At the GFN1-xTB (tight binding) level, ordered Sn0.5Ge0.5 [R-3m] ((0001) in-plane biaxial strain of +3%) shows a volume of 29.4 Å³ per atom. At the PBEsol level, CuNiCo [Imm2] ((100) in-plane biaxial strain of -1.5%) shows a volume of 10.5 Å³ per atom.